Calculated properties

SiBr₄ in Pbcn, orthorhombic
functional: hybrid DFT (HSE06)
calculated minimum direct band gap: 5.44 eV

MnCrOF2 in P1
functional: r2SCAN+U
mean atomic volume: 12.7 Å³/atom

HgCd₄S₅ in I4̄, tetragonal, (211)-oriented surface
functional: r2SCAN+rVV10
remark: may be polar
γ_surf: 0.67 J m-2

Mo₄O₅ in I4₁/amd, tetragonal, (211)-oriented surface
functional: DFT (r2SCAN)
γ_surf: 1.63 J m-2

Ta₃N₂ in P6₃/mmc, hexagonal
functional: DFT (r2SCAN)
mass density: 15.50 g/cc
E_coh: 7.68 eV atom⁻¹
N(E_F): 0.48 per eV per atom

ScIn₃O₆ in Ibca, orthorhombic
functional: DFT (r2SCAN)
mass density: 6.29 g/cc
E_coh: 5.16 eV atom⁻¹

LiLu(NO3)4 in I-4, start: r²SCAN
functional: GW (G0W0 from r2SCAN)
calculated bandgap: 9.04 eV

MoC₂ in P321, trigonal, without spin polarization
functional: DFT (r2SCAN)
E_form: 0.12 eV atom⁻¹

AlCr7O12 in P3, (0001) surface
functional: r2SCAN+U
γ_surf: 1.72 J m-2

Cs₅Ca₁₀Br₂Cl₂F₂₁ in C2/m, monoclinic
functional: DFT (r2SCAN)
mean atomic volume: 18.6 Å³/atom

K₇Nb₄Se₁₂ in P6̄2m, hexagonal, bands: r2scan, kelvin: 600
functional: r2SCAN+DMFT on the frontier bands at 600 K
instantaneous on-site magnetic moment along a single axis from dynamical mean-field theory applied to the frontier bands: 0.87 μ_B

Gd₃Nb₄O₃ in Cm, monoclinic
functional: PET-OMat, harmonic, on a structure that the potential relaxed and DFT didn't
lowest zone-center optical phonon frequency (MLIP, imaginary shown as negative): -3 cm-1
ω_max(Γ) (MLIP, no LO-TO splitting): 588 cm-1
MLIP-predicted frequency of the softest cell-doubling mode (negative for an unstable mode): -16 cm-1
MLIP minimum phonon frequency ω_min (negative if imaginary, otherwise 0): -16 cm-1
phonon ω_max (MLIP): 606 cm-1

Ni₂Ge₃O₆(CO₃)₂ in C2/m, monoclinic
functional: hybrid DFT (HSE06)
calculated minimum direct band gap: 4.33 eV
calculated band-gap energy (incl. SOC): 4.31 eV
mass density: 4.55 g/cc
E_compound − E_competing phases: 157 meV atom⁻¹

Zn₃MnO₄ in P3m1, trigonal
functional: r2SCAN+U
stabilisation energy of the lowest-energy order found (collinear or non-collinear) with respect to the candidate's own magnetic order: 12.0 meV per magnetic atom
stabilisation energy of non-collinear magnetic order at fixed crystal structure: 15.6 meV per magnetic atom
relative spin angle θ for the closest neighbors that are not collinear: 120 deg
energy gain of noncollinear order over the lowest collinear state: 12.0 meV per magnetic atom
E(lowest coplanar or collinear) − E(noncoplanar): 0.0 meV per magnetic atom
energy of the FM state above the lowest magnetic order (collinear or noncollinear): 137 meV per magnetic atom

YZn2MoO6 in I41/acd
functional: DFT (r2SCAN)
mass density: 5.64 g/cc
E_compound − E_competing phases: 117 meV atom⁻¹
E_coh: 5.28 eV atom⁻¹

perovskite RbMnF₃ in Pm3̄m, cubic
functional: r2SCAN+U
maximum on-site magnetic moment: 4.26 μ_B
magnetization: 0.00 T
min(E_non-FM) − E_FM: -29 meV per magnetic atom